Simulation summary

r2SCAN run on titanium(III) nitride (Fm-3m), tensile loading in the [110] direction, uniaxial stress state finished: d(Ti–N) of the most stretched bond at tensile strain ε = 12.5% = 2.223 Å